Relaxed structures from a DFT study of these cases:
- an O vacancy with added 2 H near the interface of Al2O3 on GaN(0001)
- an O vacancy near the interface of Al2O3 on GaN(0001)

They can include metastable forms and reference structures, such as a clean host or a free molecule. Learned potentials proposed many of the starting structures, and made any amorphous part.

A periodic cell (Al52Ga75H6N75O78), relaxed in r2SCAN:
286
Lattice="11.4785 0 0 -0.4415 11.47 0 -0.3313 -0.3754 23.6772" pbc="T T T"
N 2.554 4 0.029
N 8.764 2.452 0.124
N 10.978 4.772 0.122
N 7.889 5.493 0.052
N 0.813 10.059 0.059
N 6.563 0.162 0.245
N 0.362 1.674 0.188
N 4.786 6.264 0.217
N 6.989 8.544 0.167
N 3.923 9.347 0.225
N 1.71 7.048 0.257
N 10.074 7.812 0.28
N 9.183 10.877 0.279
Ga 5.191 1.48 0.684
Ga 2.187 2.198 0.671
Ga 7.376 3.734 0.679
Ga 4.323 4.457 0.743
Ga 10.502 2.998 0.772
Ga 1.256 5.221 0.784
Ga 9.604 5.987 0.806
Ga 6.591 6.743 0.798
Ga 3.5 7.557 0.845
Ga 0.364 8.331 0.845
Ga 5.694 9.819 0.841
Ga 2.567 10.624 0.751
Ga 10.989 11.327 0.797
Ga 8.326 0.721 0.851
Ga 8.716 9.071 0.882
N 5.202 1.438 2.671
N 2.127 2.198 2.656
N 10.515 2.965 2.723
N 7.408 3.724 2.68
N 4.318 4.482 2.712
N 1.243 5.253 2.734
N 2.554 10.618 2.714
N 10.967 11.367 2.74
N 8.303 0.684 2.78
N 9.627 6.007 2.757
N 6.549 6.782 2.753
N 3.448 7.555 2.776
N 0.367 8.318 2.776
N 8.74 9.082 2.807
N 5.664 9.848 2.775
Ga 3.443 0.935 3.337
Ga 5.651 3.212 3.335
Ga 6.521 0.18 3.371
Ga 0.37 1.692 3.35
Ga 8.738 2.478 3.37
Ga 2.56 3.968 3.355
Ga 10.958 4.742 3.383
Ga 7.856 5.49 3.369
Ga 4.776 6.263 3.363
Ga 1.684 7.03 3.398
Ga 10.07 7.793 3.395
Ga 6.972 8.564 3.414
Ga 3.882 9.352 3.378
Ga 0.808 10.103 3.4
Ga 9.192 10.876 3.398
N 6.518 0.176 5.321
N 3.425 0.932 5.3
N 0.348 1.687 5.311
N 8.738 2.463 5.329
N 5.644 3.22 5.297
N 2.541 3.978 5.317
N 10.945 4.743 5.338
N 7.851 5.509 5.322
N 4.762 6.283 5.318
N 1.666 7.034 5.344
N 10.063 7.8 5.343
N 3.87 9.35 5.329
N 0.786 10.096 5.343
N 9.182 10.873 5.347
N 6.968 8.583 5.357
Ga 5.187 1.444 5.947
Ga 4.315 4.494 5.926
Ga 11.391 -0.092 5.981
Ga 8.285 0.675 5.964
Ga 2.103 2.196 5.968
Ga 10.507 2.958 5.971
Ga 7.404 3.731 5.958
Ga 1.224 5.254 5.986
Ga 9.613 6.017 5.969
Ga 6.532 6.789 5.956
Ga 3.433 7.56 5.954
Ga 0.345 8.311 5.985
Ga 8.747 9.083 5.978
Ga 5.636 9.866 5.966
Ga 2.546 10.624 5.968
N -0.088 -0.105 7.934
N 8.274 0.663 7.92
N 5.165 1.45 7.895
N 2.083 2.198 7.93
N 10.5 2.951 7.932
N 7.396 3.737 7.911
N 4.303 4.509 7.87
N 9.599 6.017 7.919
N 6.532 6.81 7.903
N 3.417 7.57 7.905
N 0.337 8.304 7.937
N 8.755 9.079 7.927
N 5.623 9.882 7.916
N 2.527 10.624 7.916
N 1.204 5.261 7.955
Ga 8.72 2.447 8.537
Ga 5.614 3.232 8.511
Ga 2.557 3.983 8.531
Ga 4.758 6.296 8.492
Ga 6.967 8.614 8.521
Ga 3.855 9.359 8.54
Ga 6.491 0.204 8.572
Ga 3.412 0.927 8.567
Ga 0.326 1.663 8.601
Ga 10.895 4.745 8.577
Ga 7.836 5.526 8.56
Ga 1.666 7.054 8.579
Ga 10.059 7.782 8.593
Ga 0.781 10.076 8.592
Ga 9.179 10.87 8.565
N 5.59 3.257 10.444
N 4.764 6.319 10.418
N 6.441 0.263 10.534
N 3.373 0.926 10.522
N 8.704 2.45 10.476
N 2.573 3.989 10.488
N 7.805 5.533 10.525
N 6.967 8.668 10.456
N 3.838 9.376 10.484
N 0.788 10.016 10.549
N 9.187 10.875 10.505
N 0.301 1.628 10.588
N 10.861 4.742 10.552
N 1.68 7.036 10.567
N 10.059 7.749 10.551
Ga 7.359 3.722 11.035
Ga 1.203 5.226 11.011
Ga 2.079 2.215 11.127
Ga 10.442 2.927 11.125
Ga 4.339 4.565 11.083
Ga 6.497 6.866 11.066
Ga 3.473 7.588 11.09
Ga 8.755 9.103 11.094
Ga 5.611 9.923 11.075
Ga 8.257 0.662 11.166
Ga 5.084 1.543 11.199
Ga 2.514 10.613 11.182
Ga -0.538 11.261 11.25
Ga 9.526 6.014 11.291
Ga 0.326 8.247 11.269
H 8.316 0.562 12.692
O 1.081 5.056 12.85
O 6.583 7.352 12.836
O 1.794 2.446 12.942
O 7.237 3.388 12.858
O 4.691 4.803 12.944
O 3.87 7.52 12.892
O 9.049 8.946 12.922
O 5.316 9.966 12.902
O 4.606 2.065 12.972
O -0.263 10.641 13.017
O 10.336 3.047 13.05
O 2.528 10.849 13.073
O 9.055 6.122 13.167
O 0.225 7.872 13.192
Al 0.498 3.568 13.729
Al 8.139 7.645 13.668
Al 5.552 3.372 13.773
Al 5.307 8.344 13.81
Al 8.658 2.947 13.862
Al 3.987 6.1 13.944
Al 4.105 10.795 13.948
Al 0.802 6.385 13.98
Al 10.546 9.199 14.059
Al 1.053 11.229 14.211
Al 2.932 2.394 14.336
O 8.511 1.341 14.662
O 0.211 0.953 14.817
O 2.404 6.271 14.797
O 6.958 8.607 14.847
O -0.28 5.244 14.899
O 5.378 0.481 14.975
Al 9.37 5.736 14.974
O 4.182 9.348 14.99
O 4.118 3.564 15.065
O 5.087 6.857 15.065
O 9.672 7.658 15.125
Al 10.007 0.553 15.213
O 2.891 0.796 15.207
O 6.623 2.984 15.204
O 1.414 3.156 15.228
O 8.949 4.018 15.179
O 9.4 10.284 15.178
O 0.652 9.805 15.278
Al 6.895 1.17 15.53
O 7.526 5.939 15.668
Al 7.946 9.639 15.934
Al 6.515 7.316 16.134
Al 0.522 2 16.321
Al 7.424 4.216 16.281
Al 4.349 0.858 16.516
Al 2.413 6.484 16.547
O 7.139 11.078 16.473
O 10.258 1.481 16.7
Al -0.118 5.065 16.732
Al 4.091 9.135 16.688
Al 4.264 3.885 16.814
H 2.796 8.08 16.908
O 9.74 5.845 16.962
O 0.767 6.522 16.983
Al 0.502 10.087 17.007
H 1.02 0.315 17.084
Al 9.653 7.659 17.054
O 7.967 8.272 17.076
O 6.033 1.433 17.159
O 3.637 2.318 17.429
O 0.149 3.457 17.427
O 5.891 4.46 17.373
O 3.249 5.241 17.434
O 5.353 8.057 17.356
O 3.919 10.729 17.43
O 10.597 9.121 17.49
O 8.494 3.811 17.738
Al 7.052 0.348 18.003
Al 9.477 2.401 17.971
O 1.542 9.938 18.506
O 8.443 1.102 18.659
Al 9.102 5.314 18.682
O 9.749 7.262 18.994
O 1.464 1.722 19.128
Al 5.106 7.682 19.074
Al 3.247 2.34 19.227
Al 5.923 4.624 19.19
Al 10.21 9.276 19.248
O 5.877 10.78 19.212
O 10.801 4.937 19.304
O 3.731 8.794 19.337
Al 0.435 3.237 19.354
Al 2.974 5.434 19.419
O 4.708 6.019 19.422
O 1.721 6.713 19.444
O 8.653 10.142 19.432
Al 4.09 10.614 19.358
O -0.645 11.02 19.412
Al 1.515 0.024 19.471
O 10.404 2.232 19.459
O 2.22 3.875 19.494
Al 1.924 8.49 19.639
O 3.484 0.527 19.671
Al 9.812 0.509 19.678
O 4.881 3.264 19.716
O 7.571 5.199 19.696
Al -0.141 6.628 19.765
Al 7.077 9.733 19.912
O 6.512 8.123 19.956
O 0.135 8.502 20.104
O 0.516 3.547 21.312
O 1.188 11.129 21.265
O 9.317 0.631 21.42
O 6.76 2.066 21.365
O 3.064 5.238 21.377
O 4.041 10.553 21.362
O 3.416 2.287 21.481
O 10.788 6.268 21.505
O 2.074 8.621 21.475
Al 5.284 2.947 21.559
O 8.974 3.856 21.587
O 5.839 4.784 21.567
Al 3.244 0.424 21.689
Al 7.627 5.132 21.655
O 8.034 6.92 21.725
O 10.022 9.232 21.723
O 7.22 9.779 21.676
Al 2.241 3.684 21.768
O 4.859 7.639 21.758
Al 0.506 9.533 21.809
Al 8.371 2.134 21.915
Al 10.631 4.476 21.912
Al 6.651 8.073 21.909
Al 4.521 5.903 22.044
Al 9.656 7.486 22.129
Al 3.681 8.969 22.059
Al 8.774 10.471 22.137
H 0.005 1.286 22.843
H 6.263 -0.251 22.901
H 1.4 6.701 22.914
N 5.28 2.859 23.649
N 3.135 0.507 23.654

A periodic cell (Al52Ga75H6N75O78, charge +2), relaxed in r2SCAN:
286
Lattice="11.4785 0 0 -0.4415 11.47 0 -0.3313 -0.3754 23.6772" pbc="T T T"
N 3.435 0.9 0.009
N 7.902 5.487 0.045
N 0.807 10.067 0.038
N 8.769 2.442 0.15
N 2.56 3.99 0.059
N 6.556 0.171 0.24
N 0.355 1.672 0.209
N 10.986 4.76 0.168
N 4.764 6.255 0.159
N 6.977 8.54 0.163
N 3.917 9.373 0.166
N 1.706 7.051 0.255
N 10.066 7.812 0.322
N 9.174 10.861 0.312
Ga 5.188 1.482 0.694
Ga 2.162 2.199 0.731
Ga 7.392 3.735 0.698
Ga 10.5 2.987 0.811
Ga 4.333 4.471 0.76
Ga 1.261 5.234 0.815
Ga 9.604 5.986 0.838
Ga 6.576 6.737 0.775
Ga 3.505 7.576 0.812
Ga 5.681 9.821 0.825
Ga 2.556 10.615 0.756
Ga 10.985 11.32 0.812
Ga 8.319 0.713 0.873
Ga 0.364 8.342 0.854
Ga 8.695 9.06 0.911
N 5.199 1.446 2.669
N 2.123 2.207 2.686
N 10.518 2.968 2.748
N 7.408 3.729 2.683
N 4.32 4.489 2.714
N 6.543 6.781 2.732
N 3.453 7.565 2.749
N 2.553 10.622 2.711
N 10.97 11.369 2.749
N 8.302 0.687 2.794
N 1.249 5.262 2.751
N 9.628 6.008 2.776
N 0.371 8.327 2.781
N 8.735 9.081 2.825
N 5.659 9.853 2.761
Ga 3.444 0.936 3.344
Ga 5.652 3.219 3.341
Ga 6.518 0.181 3.372
Ga 0.367 1.69 3.373
Ga 8.737 2.483 3.379
Ga 2.565 3.978 3.375
Ga 10.962 4.747 3.401
Ga 7.851 5.499 3.373
Ga 4.775 6.275 3.36
Ga 1.693 7.045 3.4
Ga 10.074 7.799 3.404
Ga 6.964 8.564 3.41
Ga 3.882 9.357 3.374
Ga 0.81 10.109 3.412
Ga 9.194 10.876 3.404
N 6.521 0.183 5.32
N 3.429 0.939 5.301
N 0.354 1.693 5.325
N 8.743 2.478 5.331
N 5.646 3.231 5.298
N 2.547 3.989 5.331
N 7.852 5.521 5.322
N 4.763 6.295 5.315
N 1.675 7.048 5.348
N 10.073 7.81 5.349
N 3.873 9.36 5.325
N 9.194 10.878 5.348
N 10.952 4.755 5.352
N 6.97 8.587 5.353
N 0.794 10.106 5.354
Ga 8.299 0.683 5.942
Ga 5.188 1.454 5.939
Ga 4.321 4.508 5.93
Ga -0.081 -0.085 5.99
Ga 2.11 2.203 5.968
Ga 10.514 2.966 5.972
Ga 7.408 3.744 5.952
Ga 1.232 5.27 5.989
Ga 9.614 6.03 5.966
Ga 6.533 6.798 5.955
Ga 3.44 7.574 5.954
Ga 0.352 8.323 5.992
Ga 8.751 9.09 5.971
Ga 5.639 9.869 5.956
Ga 2.554 10.634 5.973
N -0.074 -0.091 7.947
N 8.304 0.678 7.89
N 5.17 1.462 7.89
N 2.093 2.208 7.93
N 10.515 2.962 7.934
N 7.402 3.753 7.905
N 4.31 4.527 7.881
N 9.599 6.036 7.918
N 6.534 6.819 7.905
N 3.43 7.591 7.911
N 8.764 9.09 7.923
N 5.633 9.885 7.91
N 2.538 10.642 7.927
N 1.216 5.282 7.966
N 0.346 8.323 7.95
Ga 6.525 0.217 8.5
Ga 8.727 2.462 8.508
Ga 5.625 3.243 8.495
Ga 2.561 3.988 8.519
Ga 4.763 6.317 8.493
Ga 6.981 8.618 8.508
Ga 3.863 9.379 8.54
Ga 3.419 0.946 8.573
Ga 0.344 1.677 8.603
Ga 10.896 4.763 8.551
Ga 7.84 5.539 8.555
Ga 1.682 7.079 8.576
Ga 10.065 7.798 8.591
Ga 0.795 10.095 8.601
Ga 9.191 10.879 8.552
N 6.517 0.276 10.439
N 8.709 2.475 10.445
N 5.599 3.262 10.441
N 4.766 6.343 10.435
N 3.392 0.963 10.547
N 2.572 3.993 10.483
N 10.858 4.763 10.522
N 7.803 5.549 10.53
N 6.983 8.669 10.453
N 3.854 9.412 10.504
N 9.201 10.881 10.5
N 0.325 1.649 10.612
N 1.709 7.072 10.579
N 10.067 7.768 10.559
N 0.809 10.047 10.569
Ga 1.205 5.252 10.944
Ga 7.367 3.735 11.027
Ga 4.335 4.574 11.021
Ga 5.651 9.969 10.979
Ga 8.294 0.688 11.133
Ga 5.174 1.499 11.104
Ga 10.443 2.948 11.066
Ga 6.505 6.883 11.069
Ga 3.498 7.627 11.109
Ga 8.763 9.116 11.103
Ga 2.088 2.244 11.18
Ga 2.525 10.654 11.212
Ga -0.537 11.28 11.241
Ga 9.531 6.028 11.275
Ga 0.335 8.277 11.255
H 8.4 0.661 12.665
O 1.034 5.091 12.762
O 5.424 10.197 12.817
O 7.223 3.378 12.855
O 4.663 4.715 12.911
O 6.543 7.388 12.865
O 3.997 7.603 12.944
O 4.997 1.632 12.985
O 1.757 2.548 13.037
O 10.286 3.047 13.004
O 9 8.95 12.951
O -0.319 10.663 13.027
O 2.544 10.957 13.122
O 9.021 6.105 13.161
O 0.226 7.927 13.18
Al 5.492 3.271 13.684
Al 0.359 3.69 13.671
Al 8.125 7.611 13.686
Al 5.36 8.619 13.691
Al 8.651 2.935 13.811
Al 4.246 11.2 13.787
Al 4.072 6.099 13.881
Al 0.857 6.435 13.885
Al 10.508 9.2 14.066
Al 0.994 11.232 14.199
Al 2.569 2.552 14.601
O 2.448 6.219 14.642
O 8.36 1.354 14.706
O -0.288 5.294 14.75
O 0.126 0.919 14.882
O 6.874 8.482 14.919
O 4.417 9.571 14.939
O 3.995 3.462 15.025
Al 9.386 5.713 14.957
O 9.668 7.663 15.107
Al 9.892 0.546 15.205
O 6.449 3.188 15.215
O 8.981 3.957 15.177
O 5.276 0.599 15.263
O 2.677 0.907 15.274
O 0.572 9.84 15.284
O 9.238 10.288 15.252
O 1.074 3.288 15.352
O 4.843 6.452 15.443
Al 6.778 1.464 15.567
O 7.585 5.898 15.662
Al 7.906 9.476 16.044
Al 6.439 7.148 16.184
Al 7.51 4.193 16.341
Al 2.996 6.428 16.349
Al 3.986 0.799 16.511
Al 0.403 1.782 16.49
Al 0.066 4.76 16.461
Al 5.028 9.755 16.554
O 10.111 1.403 16.725
Al 4.513 3.84 16.724
O 6.71 10.594 16.729
O 1.141 6.126 16.825
O 9.98 5.779 16.913
Al 9.705 7.574 17.013
Al 0.527 10.084 17.021
H 2.954 7.832 17.097
O 8.014 8.086 17.113
O 6.634 1.717 17.247
O 5.434 8.176 17.337
O 6.032 4.53 17.435
O 3.371 5.029 17.441
O 1.158 0.434 17.492
O 3.897 2.292 17.459
O 10.648 9.026 17.485
O 3.982 10.845 17.494
O 0.078 3.33 17.552
O 8.625 3.813 17.789
H 1.196 6.368 17.771
Al 7.143 0.362 18.101
Al 9.531 2.349 18.068
O 1.578 9.761 18.486
Al 9.17 5.326 18.665
O 8.561 1.039 18.819
O 9.771 7.173 18.985
Al 5.062 7.729 19.02
Al 6 4.714 19.247
Al 10.181 9.157 19.239
Al 1.513 -0.142 19.275
Al 3.575 2.369 19.255
Al 3.003 5.246 19.3
O 5.83 10.879 19.318
Al 0.331 3.421 19.424
O 2.183 3.534 19.358
O 10.787 4.912 19.426
O 4.696 6.042 19.392
O 1.665 6.553 19.365
O 8.634 10.057 19.42
Al 4.01 10.652 19.377
O 3.219 0.613 19.473
O 10.681 2.044 19.476
O 3.739 8.817 19.467
O -0.627 10.862 19.481
Al 1.945 8.38 19.613
O 7.654 5.218 19.721
Al 9.894 0.394 19.766
O 4.991 3.305 19.751
Al -0.181 6.597 19.892
Al 7.035 9.751 19.937
O 6.462 8.142 19.954
O 0.128 8.405 20.106
O 1.594 -0.313 21.189
O 3.098 5.095 21.239
O 0.561 3.598 21.319
O 3.911 10.659 21.299
O 6.794 2.047 21.382
O 3.453 2.25 21.439
O 9.365 0.594 21.476
O 5.873 4.809 21.537
O 2.044 8.591 21.452
Al 5.361 2.962 21.644
O 9.012 3.815 21.597
O 10.767 6.253 21.59
Al 7.672 5.137 21.67
O 8.032 6.934 21.73
O 10.016 9.21 21.727
O 7.203 9.781 21.695
Al 3.131 0.444 21.782
O 4.833 7.641 21.761
Al 0.486 9.539 21.78
Al 2.269 3.627 21.854
Al 6.629 8.065 21.904
Al 8.398 2.101 21.953
Al 10.637 4.465 21.988
Al 4.501 5.898 21.975
Al 3.662 8.997 21.981
Al 9.635 7.49 22.188
Al 8.764 10.435 22.182
H 6.276 -0.225 22.897
H -0.007 1.278 22.865
H 1.368 6.711 22.912
N 5.286 2.868 23.649

A periodic cell (Al52Ga75H6N75O78, charge +2), relaxed in r2SCAN:
286
Lattice="11.4785 0 0 -0.4415 11.47 0 -0.3313 -0.3754 23.6772" pbc="T T T"
N 7.867 5.501 0.039
N 0.793 10.094 0.032
N 8.749 2.458 0.111
N 2.536 4.005 0.054
N 10.96 4.789 0.123
N 6.541 0.173 0.233
N 0.338 1.693 0.19
N 4.752 6.269 0.183
N 6.956 8.559 0.156
N 3.902 9.366 0.225
N 1.687 7.064 0.261
N 10.042 7.846 0.297
N 9.164 10.889 0.268
Ga 5.166 1.485 0.681
Ga 2.154 2.206 0.708
Ga 7.363 3.74 0.681
Ga 10.479 3.014 0.78
Ga 4.313 4.468 0.756
Ga 1.232 5.241 0.803
Ga 9.582 6.007 0.812
Ga 6.561 6.751 0.789
Ga 3.479 7.566 0.848
Ga 0.343 8.356 0.843
Ga 2.538 10.63 0.77
Ga 10.966 11.346 0.806
Ga 8.306 0.732 0.852
Ga 8.681 9.091 0.894
Ga 5.673 9.834 0.851
N 5.184 1.445 2.66
N 2.111 2.206 2.67
N 10.502 2.975 2.723
N 7.394 3.731 2.67
N 4.306 4.489 2.711
N 1.229 5.263 2.742
N 6.53 6.787 2.738
N 2.536 10.624 2.718
N 10.953 11.376 2.74
N 8.289 0.693 2.774
N 9.612 6.017 2.755
N 3.436 7.561 2.772
N 0.352 8.332 2.771
N 8.719 9.094 2.81
N 5.648 9.856 2.775
Ga 3.429 0.941 3.345
Ga 5.64 3.218 3.336
Ga 6.508 0.188 3.371
Ga 0.352 1.7 3.361
Ga 8.725 2.487 3.37
Ga 2.548 3.978 3.367
Ga 10.943 4.752 3.391
Ga 7.84 5.498 3.368
Ga 4.763 6.27 3.369
Ga 1.669 7.042 3.402
Ga 10.055 7.805 3.396
Ga 6.955 8.567 3.417
Ga 3.867 9.357 3.383
Ga 0.79 10.112 3.41
Ga 9.178 10.885 3.402
N 6.514 0.18 5.318
N 3.418 0.934 5.301
N 0.342 1.69 5.316
N 8.734 2.472 5.323
N 5.639 3.224 5.293
N 2.537 3.982 5.324
N 10.938 4.748 5.344
N 7.842 5.512 5.318
N 4.755 6.285 5.32
N 1.658 7.039 5.348
N 10.056 7.805 5.345
N 3.861 9.352 5.33
N 0.777 10.101 5.35
N 9.18 10.877 5.344
N 6.961 8.581 5.355
Ga 5.181 1.448 5.939
Ga 4.312 4.495 5.932
Ga 11.384 -0.086 5.989
Ga 8.289 0.682 5.952
Ga 2.097 2.198 5.97
Ga 10.502 2.96 5.974
Ga 7.4 3.734 5.957
Ga 1.219 5.258 5.989
Ga 9.602 6.021 5.967
Ga 6.525 6.789 5.959
Ga 3.427 7.561 5.954
Ga 0.338 8.316 5.99
Ga 8.739 9.089 5.977
Ga 5.63 9.865 5.957
Ga 2.538 10.626 5.969
N -0.086 -0.101 7.945
N 8.296 0.67 7.901
N 5.167 1.45 7.884
N 2.087 2.194 7.933
N 10.508 2.947 7.936
N 7.402 3.734 7.913
N 4.309 4.504 7.882
N 9.59 6.017 7.92
N 6.529 6.805 7.909
N 3.419 7.565 7.909
N 0.336 8.304 7.949
N 8.751 9.086 7.93
N 5.625 9.874 7.907
N 2.522 10.622 7.918
N 1.207 5.256 7.965
Ga 6.516 0.206 8.511
Ga 8.729 2.447 8.538
Ga 5.626 3.223 8.509
Ga 2.561 3.972 8.53
Ga 4.758 6.293 8.495
Ga 6.966 8.606 8.515
Ga 3.852 9.359 8.524
Ga 3.418 0.923 8.56
Ga 0.336 1.664 8.612
Ga 10.889 4.743 8.563
Ga 7.831 5.521 8.566
Ga 1.669 7.051 8.574
Ga 10.05 7.784 8.579
Ga 0.777 10.081 8.599
Ga 9.183 10.876 8.57
N 6.505 0.262 10.446
N 4.765 6.309 10.434
N 3.402 0.914 10.52
N 8.728 2.45 10.481
N 5.616 3.233 10.455
N 2.588 3.968 10.5
N 10.853 4.739 10.539
N 7.793 5.527 10.544
N 10.044 7.752 10.539
N 6.962 8.655 10.464
N 3.84 9.376 10.474
N 9.202 10.879 10.523
N 0.331 1.631 10.62
N 1.693 7.023 10.581
N 0.782 10.019 10.568
Ga 1.201 5.202 10.976
Ga 5.62 9.961 10.988
Ga 5.157 1.479 11.127
Ga 10.46 2.926 11.124
Ga 7.381 3.706 11.062
Ga 4.362 4.54 11.056
Ga 6.494 6.865 11.083
Ga 3.486 7.595 11.078
Ga 8.749 9.107 11.085
Ga 8.275 0.666 11.174
Ga 2.116 2.193 11.15
Ga 0.317 8.238 11.221
Ga 2.515 10.608 11.187
Ga 9.526 6.015 11.265
Ga -0.529 11.269 11.279
H 8.291 0.605 12.709
O 1.002 4.986 12.808
O 5.335 10.203 12.809
O 7.301 3.322 12.89
O 4.78 4.706 12.932
O 6.525 7.377 12.89
O 3.987 7.573 12.899
O 8.989 8.957 12.935
O 4.882 1.687 12.993
O 1.886 2.417 13.004
O 10.397 2.98 13.091
O 9.035 6.127 13.148
O 0.166 7.854 13.124
O -0.297 10.703 13.096
O 2.509 10.861 13.065
Al 0.548 3.502 13.709
Al 8.11 7.631 13.686
Al 5.311 8.637 13.658
Al 5.614 3.2 13.757
Al 4.111 6.084 13.842
Al 4.141 11.213 13.845
Al 8.73 2.907 13.904
Al 0.843 6.389 13.855
Al 10.5 9.21 14.012
Al 1.107 11.076 14.286
Al 2.823 2.36 14.523
O 2.457 6.196 14.581
O 8.662 1.336 14.776
O -0.225 5.418 14.925
Al 9.423 5.752 14.908
O 6.827 8.61 14.886
O 4.24 9.496 14.873
O 4.155 3.454 15.003
O 5.583 0.446 15.12
O 9.542 7.656 15.114
O 0.464 0.737 15.223
O 3.122 0.716 15.18
O 8.977 4.071 15.17
O 0.697 9.52 15.182
O 9.408 10.268 15.222
O 6.68 2.969 15.259
O 1.361 3.133 15.288
Al 10.176 0.531 15.379
O 4.776 6.613 15.427
Al 7.056 1.188 15.648
O 7.519 5.984 15.707
Al 7.906 9.657 15.922
Al 2.922 6.57 16.244
Al 6.418 7.293 16.167
Al 7.468 4.251 16.286
Al 4.503 0.883 16.53
Al 0.646 2.083 16.632
Al 4.24 9.262 16.55
O 7.253 11.104 16.605
Al 4.352 3.94 16.717
Al 0.089 5.356 16.685
O 1.087 6.939 16.728
H 2.925 8.239 16.705
Al 0.731 8.758 16.733
O 10.343 1.652 16.76
O 9.898 5.935 17.045
Al 9.463 7.645 17.011
O 7.86 8.309 17.102
O 6.136 1.443 17.281
O 3.799 2.371 17.341
O 5.926 4.506 17.379
O 3.193 5.21 17.354
O 5.324 8.133 17.383
O 10.625 8.892 17.439
O 0.255 3.795 17.498
O 3.872 10.73 17.474
O 8.542 3.904 17.758
H 2.419 10.135 17.803
Al 9.51 2.494 18.026
Al 7.157 0.377 18.123
O 1.455 1.391 18.083
O 1.566 9.759 18.184
Al 9.083 5.394 18.736
O 8.513 1.212 18.754
Al 3.407 2.34 19.075
O 9.65 7.286 19.124
Al 5.05 7.698 19.091
Al 1.488 0.046 19.196
Al 5.917 4.652 19.206
Al 10.201 9.262 19.16
Al 2.935 5.31 19.346
O 8.656 10.166 19.341
O 5.895 10.788 19.264
O -0.626 10.985 19.271
O 10.604 2.236 19.42
Al 0.354 3.524 19.354
O 2.197 3.659 19.392
O 4.638 6.019 19.359
O 1.637 6.594 19.435
O 3.677 8.823 19.391
O 3.368 0.551 19.544
O 10.702 4.993 19.488
Al 4.123 10.657 19.468
Al 9.895 0.524 19.663
O 4.881 3.264 19.7
O 7.547 5.23 19.712
Al 1.953 8.345 19.724
Al -0.227 6.684 19.878
O 6.479 8.106 19.947
Al 7.116 9.685 19.88
O 0.177 8.538 20.001
O 1.589 -0.304 21.095
O 6.757 2.067 21.341
O 0.543 3.641 21.287
O 3.062 5.152 21.286
O 3.961 10.606 21.345
O 9.367 0.647 21.393
O 3.403 2.259 21.482
O 5.812 4.792 21.528
O 2.036 8.617 21.504
Al 5.283 2.943 21.588
O 8.972 3.866 21.575
O 10.805 6.348 21.598
O 7.256 9.763 21.638
Al 3.145 0.451 21.726
Al 7.609 5.143 21.675
O 8.015 6.934 21.731
O 4.811 7.648 21.726
O 10.043 9.261 21.673
Al 2.244 3.65 21.839
Al 0.478 9.597 21.787
Al 8.368 2.141 21.91
Al 10.619 4.524 21.925
Al 6.627 8.077 21.913
Al 4.478 5.896 22.014
Al 3.655 8.991 22.076
Al 8.782 10.493 22.133
Al 9.616 7.535 22.16
H -0.024 1.303 22.846
H 6.253 -0.234 22.89
H 1.357 6.715 22.918
N 5.262 2.866 23.634
N 3.087 0.512 23.655
